compound	system	theory	remark	result
interstitial H in amorphous In-Si oxide (In:Si = 14:1)	152-atom sample no. 2	HSE06 (relaxed in HSE06) + transition-state theory with r2SCAN prefactors	a learned potential made the glass; the activation energy is too high, to judge by measurements on In-Ga-Zn oxides	defect diffusivity at 100 °C in charge state +1, as log10(D in cm²/s) -16.8; defect diffusivity at 200 °C in charge state +1, as log10(D in cm²/s) -13.7; defect diffusivity at 300 °C in charge state +1, as log10(D in cm²/s) -11.7; defect diffusivity at 400 °C in charge state +1, as log10(D in cm²/s) -10.2
H_i in a-In-Ga-Zn-O (In:Ga:Zn = 3:1:1)	mean across samples	DD-PBE0 + transition-state theory with r2SCAN prefactors	a learned potential made the glass; the activation energy is too high, to judge by measurements	lg(D / cm² s⁻¹) at 100 °C, Fermi level at EC, with trapping at charge -1 -18.1
interstitial H in amorphous In-Si-O with an In/Si atomic ratio of 5/1	mean across samples	HISS + transition-state theory with r2SCAN prefactors	a learned potential made the glass; the activation energy is too high, to judge by measurements on In-Ga-Zn oxides	lg(D / cm² s⁻¹) at 100 °C, Fermi level at EC, with trapping at charge -1 -20.3; lg(D / cm² s⁻¹) at 200 °C, Fermi level at EC, with trapping at charge -1 -16.3; lg(D / cm² s⁻¹) at 300 °C, Fermi level at EC, with trapping at charge -1 -13.7; lg(D / cm² s⁻¹) at 400 °C, Fermi level at EC, with trapping at charge -1 -11.8
interstitial H in amorphous In-W-O with an In/W atomic ratio of 5/1	number of atoms: 165, sample index: 3	r2SCAN + transition-state theory	a learned potential made the glass; the activation energy is too high, to judge by measurements on In-Ga-Zn oxides	lg(D / cm² s⁻¹) at 100 °C, Fermi level at EC, with trapping at charge -1 -17.0; lg(D / cm² s⁻¹) at 200 °C, Fermi level at EC, with trapping at charge -1 -13.8; lg(D / cm² s⁻¹) at 300 °C, Fermi level at EC, with trapping at charge -1 -11.7; lg(D / cm² s⁻¹) at 400 °C, Fermi level at EC, with trapping at charge -1 -10.2